Within r²SCAN+rVV10, a surface Si atom (bonded to 2 Si and 4 Ti, and to Ru of the adsorbate; level with the adsorbate-free surface's top heavy atom) beside intact adsorbed RuCp2 on clean (001) face of TiSi₂ in the C54 structure (0.64 nm⁻² coverage) (remark: the thin slab distorts; the surface is metastable, as it has a lower form; partly dissociated, with a bond stretched by over 18%; a bond of the surface opens) is found to have a shortest bond length Si-Si of 2.51 Å, a longest bond length Si-Si of 2.53 Å, a shortest bond length Si-Ti of 2.61 Å, a longest bond length Si-Ti of 2.79 Å and a bond length Si-Ru (to the adsorbate) of 2.29 Å.